Simulation summary

transition-state theory on optB88-vdW//r2SCAN+rVV10 predicts that the reaction C2H3O2* + H* → AcOH at a full inhibitor layer of acetic acid (bound by AcOH + OH* → C2H3O2* + H2O; 5.4 per nm²) on amorphous Al2O3 surface bearing 7.2 OH groups per nm² (1.11 nm² supercell) (remark: r2SCAN+rVV10 missed its lab check on layers' densities and losses; an unconfirmed saddle; one patch of a glass that a learned potential made; the slab has a lower form; with estimated vibrations) has a Arrhenius activation energy of the forward reaction (250 °C) of 1.69 eV, a log10 of the rate constant of the forward reaction in s⁻¹ (250 °C) of -2.8 and a log10 of the reverse rate constant in s⁻¹ (250 °C) of 9.5.